Calculated properties

| formula | symmetry | case | method | result |
|---|---|---|---|---|
| TaNb3Pd8 | Immm | - | PET-OMAD-S (machine-learned potential) | formation energy -0.43 eV per atom |
| Ti2InS | R-3m | Zr substitutional on Ti, 1 in 14 | DFT-HSE06 | density of states within about 0.4 eV of the Fermi level 0.590 states/eV per atom |